Simulation summary

| formula | space group | system | method | remark | result |
|---|---|---|---|---|---|
| Al8 Pt6 Si1 | R-3 | - | r2SCAN+SOC | - | formation enthalpy -1.0 eV per atom |
| Ca2FeSbO6 | P21/c | neutral Ca vacancy, 40-atom cell, from the pure elements | r2SCAN+rVV10 | not the ground state; doubtful: it includes the strain energy of another functional's geometry | E_form 9.1 eV |
| Au3 Ga2 Y1 | C2/m | (110)-oriented surface, 8.5 Å film | r2SCAN+SOC | - | electronic DOS in a window of about ±0.2 eV centered on the Fermi energy 0.431 states/eV per atom |
| Cd3 Li1 O4 Rb1 | Cm | - | GGA-PBEsol | - | compression modulus 74 GPa |
| Mg1 Ni2 Ta1 | P4/mmm | (110)-oriented surface, 6.5 Å film | r2SCAN meta-GGA | - | electronic DOS in a window of about ±0.2 eV centered on the Fermi energy 0.621 states/eV per atom |
| Au5Ag | P4/mmm | neutral N interstitial, 24-atom cell | MS-B86bl | - | electronic DOS in a window of about ±0.4 eV centered on the Fermi energy 0.335 states/eV per atom |
| La2 Lu1 O6 Y1 | R3 | - | r2SCAN meta-GGA | - | theoretical maximum gap around the Fermi energy 4.411 eV; theoretical E_LUMO − E_HOMO 4.411 eV |
| Tl3 Yb1 | - | thin film exposing the (111) face, about 8 Å thick | GGA-PBEsol | doubtful | electronic DOS in a window of about ±0.2 eV centered on the Fermi energy 0.700 states/eV per atom |
| Co1 Pt1 W1 | Imm2 | neutral W on the Co site, 27-atom cell, from the pure elements | r2SCAN meta-GGA | - | E_form 1.1 eV |
| La1 O1 Sr1 | P-1 | neutral La vacancy (site 1 of 2), 36-atom cell | r2SCAN meta-GGA | - | average outward movement of the atoms coordinating the defect site 0.339 angstrom; largest displacement magnitude among host-lattice atoms 0.374 angstrom |
| Nb1 Rh5 Si1 | P4/mmm | neutral Rh on the Si site, 28-atom cell | r2SCAN meta-GGA | - | electronic DOS in a window of about ±0.4 eV centered on the Fermi energy 0.852 states/eV per atom |
| Lu2 O7 Si2 | C2/m | Nb replacing Si, 1 in 6 | r2SCAN meta-GGA | - | total magnetization of the cell 1 μ_B |
| Np1 O1 Se1 | P4/nmm | (100)-oriented surface, 5.7 Å film | GGA-PBEsol | doubtful: the result may have an error that comes from the set-up or the analysis | maximum spin magnetic moment on a single atom 2.929 μ_B |
| Hg1 In2 S4 | Fd-3m | neutral S vacancy, 28-atom cell, from the pure elements | DFT-LDA | doubtful: it includes the strain energy of another functional's geometry | E_form 1.9 eV |
| Au1 Pt4 | I4/m | (100)-oriented surface, 9.4 Å film | HSE06 hybrid DFT | - | electronic DOS in a window of about ±0.2 eV centered on the Fermi energy 1.036 states/eV per atom |
| SrAl4O7 | C2/c | Br substituting for O (site 1 of 4), 1 in 28 | SCAN+rVV10 | doubtful: it includes the strain energy of another functional's geometry | substitution energy 7.0 eV |